Simulation summary

wurtzite Al0.67Sc0.33N(0001) capacitor with short-circuited Pt(111) electrodes, 8 cation planes thick, ordered alloy with zigzag chains of the rarer cation, fcc Pt strained to fit the film, abrupt single-domain model, with Mg in place of all the outermost cations at its top interface, polarized away from the top interface, at the interface that the polarization points away from by r²SCAN+rVV10 (remark: not checked against measurements) → areal density of contacts from the film's N to the electrode's Pt 25.3 per nm², shortest length of contacts from the film's N to the electrode's Pt 2.05 Å, mean length of contacts from the film's N to the electrode's Pt 2.10 Å, areal density of contacts from the film's Mg to the electrode's Pt 21.7 per nm², shortest length of contacts from the film's Mg to the electrode's Pt 2.65 Å, mean length of contacts from the film's Mg to the electrode's Pt 2.93 Å
third transition state in the aqueous cleavage of the Si-O bond of SiF3-OSi(OH)3 (a cluster model of SiO2) by acid hydrolysis with H3O⁺, 3 further explicit waters, etchant at 1 mol/L, associative path; at this point: H transfer by ωB97M-V/SMD//B3LYP-D4 → Si-O Wiberg bond order (bond to the leaving group) 0.43, intrinsic atomic orbital charge on the central Si 2.04 e, intrinsic atomic orbital charge on the leaving O -0.90 e